DFT results

Compound, Space group, Theory, Result
Sn2Ni4Sr4Si3Ge3, Cm, r2SCAN, Si–neighbour distance averaged over the 3 closest atoms 2.425 Å; Ge–neighbour distance averaged over the 3 closest atoms 2.482 Å
La4Zn4SiGe3, C2, PBEsol, Si–neighbour distance averaged over the 3 closest atoms 2.418 Å; Ge–neighbour distance averaged over the 3 closest atoms 2.465 Å
Ni2Hf3Si4, C2/m, r2SCAN, Si–neighbour distance averaged over the 3 closest atoms 2.312 Å
Hg4SiGe3S4, Cm, PBEsol, Si–neighbour distance averaged over the 3 closest atoms 2.309 Å
SiGe3C6, Cm, r2SCAN, Si–neighbour distance averaged over the 3 closest atoms 1.882 Å; Ge–neighbour distance averaged over the 3 closest atoms 1.974 Å
Ga4YLaCa2SiGe3, Cm, r2SCAN, Si–neighbour distance averaged over the 3 closest atoms 2.441 Å; Ge–neighbour distance averaged over the 3 closest atoms 2.493 Å